ScPt2 in Fd-3m by DFT-r2SCAN → magnetic moment 0.00 μ_B/atom